Calculated properties

a V_O + H + F complex near the a-HfO2/a-InGaZnO4 interface (z = 5.7 Å into amorphous HfO2, with z = 0 at interface 1) was studied in HISS (remark: one site in one model; a lower structure may be missing; not checked against measurements), where its binding energy (positive if bound) relative to a free H atom and a free F atom (charge +2 before and after) equals 7.91 eV, its binding energy (positive if bound) relative to a free H atom and a free F atom (Fermi level at the VBM of amorphous InGaZnO4) equals 7.91 eV, its binding energy (positive if bound) relative to a free H atom and a free F atom (Fermi level at mid-gap of amorphous InGaZnO4) equals 7.91 eV and its binding energy (positive if bound) relative to a free H atom and a free F atom (Fermi level at the CBM of amorphous InGaZnO4) equals 7.91 eV.
a V_O + H + F complex near the a-Al2O3/a-SiO2 interface (z = 1.2 Å into amorphous Al2O3, with z = 0 at interface 1) was studied in HISS (remark: one site in one model; includes a wider rearrangement of the stack; not checked against measurements), where its binding energy (positive if bound) relative to a free H atom and a free F atom (charge 0 before and after) equals 10.41 eV and its binding energy (positive if bound) relative to a free H atom and a free F atom (Fermi level at the CBM of amorphous Al2O3) equals 10.41 eV.
a V_O + H + F complex near the a-SiO2/a-InGaZnO4 interface (z = 1.2 Å into amorphous InGaZnO4, with z = 0 at interface 2) was studied in HISS (remark: one site in one model; not checked against measurements), where its binding energy (positive if bound) relative to a free H atom and a free F atom (charge +1 before and after) equals 7.27 eV, its binding energy (positive if bound) relative to a free H atom and a free F atom (charge 0 before and after) equals 7.20 eV and its binding energy (positive if bound) relative to a free H atom and a free F atom (Fermi level at the CBM of amorphous InGaZnO4) equals 7.20 eV.